* orthorhombic Ca$_{2}$FeO$_{4}$ (Cmce, orthorhombic): r2SCAN+U relative change in magnetic moment per unit volumetric strain, (dM/M)/(dV/V) 0.23, inverse volume compressibility 139 GPa
* orthorhombic La$_{4}$Ir$_{2}$Au (Pnma, orthorhombic): r2SCAN n(La 5d) per atom summed over filled states 2.1, DOS-weighted average of E − E$_{F}$ over occupied La 5d states -2.39 eV, n(La 4f) per atom summed over filled states 0.2, DOS-weighted average of E − E$_{F}$ over occupied La 4f states -2.34 eV, n(Ir 5d) per atom summed over filled states 8.0, DOS-weighted average of E − E$_{F}$ over occupied Ir 5d states -2.75 eV
* rhombohedral YSc$_{3}$Au$_{4}$ (R$\bar{3}$m, rhombohedral): r2SCAN maximum ρλ over the transport axes 15.0 ×10⁻¹⁶ Ω m²
* orthorhombic Li$_{2}$CrTiO$_{4}$ (Pnma, orthorhombic): r2SCAN+U conduction-band effective mass 2.00 m0
* monoclinic NiScF$_{5}$ (C2/c, monoclinic): HSE06 largest sphere-integrated Ni moment magnitude 1.76 Bohr magnetons
* orthorhombic KBeMnS$_{3}$ (Cmcm, orthorhombic): r2SCAN valence-band separation E$_{v1}$ − E$_{v2}$ within the VBM spin channel 0.00 eV
* Mn6NiGaN2 (Fm-3m): r2SCAN relative change in magnetic moment per unit volumetric strain, (dM/M)/(dV/V) 0.69, inverse volume compressibility 134 GPa
* monoclinic La$_{3}$Zn$_{2}$Ga$_{4}$ (C2/m, monoclinic): r2SCAN 11 component of the elastic stiffness tensor in Voigt notation 105 GPa, 12 component of the elastic stiffness tensor in Voigt notation 53.9 GPa, 13 component of the elastic stiffness tensor in Voigt notation 25.8 GPa, 22 component of the elastic stiffness tensor in Voigt notation 122 GPa, 23 component of the elastic stiffness tensor in Voigt notation 48.5 GPa, 33 component of the elastic stiffness tensor in Voigt notation 124 GPa